Computed values

## TiO₂:La,Sb (rutile, 1 La_Ti + 1 Sb_Ti in 16 f.u.), lowest arrangement found, stress-free, space group P1, the ideal rutile cell's axes a ≤ b
LDA results
remark: not checked against measurements; the rutile cell is partly reconstructed; the rutile cell can't hold a distortion that may lower it
a-axis lattice constant: 4.588 Å
b-axis lattice constant: 4.594 Å
cell length c: 2.997 Å
V per formula unit: 31.58 Å^3
maximum absolute deviation of the lattice angles α, β, γ from 90°: 0.3 degrees